## zinc-blende SiSn, ε$_{biax}$ = +1.5% in the (111) plane, all other strains zero
PET-OMat-S (machine-learned potential) results
remark: without LO-TO splitting
maximum zone-center phonon frequency (no LO-TO splitting): 328 cm-1

## Sc$_{4}$BiSe$_{3}$ (P2/c)
r2SCAN results
density of states within about 0.4 eV of the Fermi energy: 0.553 states/eV per atom
relative energy vs. I4/mmm ordering: -23.06 meV atom⁻¹

## Mn$_{2}$In$_{3}$ (P4/m)
PBEsol+DMFT results
remark: not the ground state
largest screened d-shell local moment in the paramagnetic phase: 3.640 μB
maximum equal-time d-shell moment: 3.755 μB

## CaSn2O5 (C2/c)
PBEsol results
calculated E$_{gap}$: 1.61 eV

## InSn (P-6m2)
MS2 results
density of states within about 0.2 eV of the Fermi energy: 0.530 states/eV per atom

## SiCl3 (R-3)
PET-OMat-S+D3(BJ) (machine-learned potential) results
single-crystal elastic constant C44: 0.45 GPa
polycrystalline Poisson's ratio ν (Hill average): 0.342

## Ba$_{2}$Ag$_{2}$O$_{2}$Se (Immm)
PBEsol results
calculated E$_{g}$^dir: 0.160 eV

## Mg$_{4}$CeNdSi$_{4}$ (I4/mmm)
PBEsol results
average volume per atom: 20.3 Å^3/atom

## Co$_{2}$Ag$_{3}$ (R-3m)
r2SCAN results
magnetic moment: 0.77 μB per atom

## PbZn$_{3}$S$_{3}$Te (R3m)
HSE06 results
calculated E$_{g}$^dir: 1.962 eV

## CaZn$_{2}$Ga (R-3m)
optB86b-vdW results
remark: doubtful
⟨v$_{F}$⟩: 6.904 10⁵ m/s

## C$_{4}$Cl$_{3}$CoO$_{4}$Si (R3)
HSE06+D3 results
calculated E$_{g}$^dir: 5.431 eV

## Mg2PdCu3 (R-3m)
PBEsol results
density of states within about 0.2 eV of the Fermi energy: 0.304 states/eV per atom

## ScKS$_{2}$O$_{8}$ (C2/m)
MACE-MPA-0 (machine-learned potential) results
enthalpy of formation: -2.23 eV per atom

## IrCoNi$_{2}$Al$_{4}$ (Pmmm)
r2SCAN results
spin polarization ratio near the Fermi energy: -13.87 %
largest on-site spin moment: 1.123 μB

## InScN2 (P-3m1), P-3m1 order with 25% unlike pairs
r2SCAN results
average volume per atom: 14.2 Å^3/atom

## Lu3CoO (R-3c)
PET-OMat-S (machine-learned potential) results
shear modulus (VRH average): 57.54 GPa
VRH Young's modulus: 142.7 GPa
single-crystal elastic constant C11: 161.6 GPa
single-crystal elastic constant C12: 70.16 GPa
single-crystal elastic constant C13: 42.75 GPa
single-crystal elastic constant C33: 188.3 GPa

## Zr$_{3}$Se$_{2}$Te$_{4}$ (P-3m1)
LDA results
density of states within about 0.2 eV of the Fermi energy: 0.304 states/eV per atom

## Pu$_{3}$Sn (P4mm)
HSE12s results
magnetic moment: 0.00 μB per atom

## Zr$_{3}$Bi$_{2}$Ga (Cmcm)
r2SCAN+SOC results
density of states within about 0.4 eV of the Fermi energy: 0.768 states/eV per atom

## La$_{3}$Mn$_{2}$N$_{3}$P$_{2}$ (I4/mmm)
vdW-DF2 results
density of states within about 0.2 eV of the Fermi energy: 0.273 states/eV per atom
spin polarization ratio near the Fermi energy: -8.51 %
largest on-site spin moment: 1.668 μB

## La$_{2}$Pd$_{4}$Al$_{3}$Si (P-4m2), +1.6% equibiaxial strain in (100)
r2SCAN+SOC results
remark: doubtful
density of states within about 0.2 eV of the Fermi energy: 0.584 states/eV per atom

## RuAsSe (P21)
HSE06 results
calculated E$_{g}$^dir: 1.919 eV
harmonic average of the effective mass of holes over crystal directions: 0.873 m_0

## LaLiCdAs$_{2}$ (P3m1), -1.5% equibiaxial strain in (0001)
WC results
harmonic average of the effective mass of holes over crystal directions: 0.230 m_0